Calculated properties

ReO3 (P6/mmm), (10-10) surface, 15.4 Å film by PBEsol → work function Φ 6.5 eV [experimental value: ReO3 (Pm-3m): work function 6.75 eV (film, polycrystalline)]
UIr3 (Pm-3m), (111) surface, 11.6 Å film by r2SCAN+SOC → work function Φ 4.2 eV
RhNiP(100) surface (P4/nmm), 8.7 Å film by LDA → work function Φ 5.3 eV
Ru4AuAl5(110) surface (P4/mmm), 8.6 Å film by PBEsol → work function Φ 4.8 eV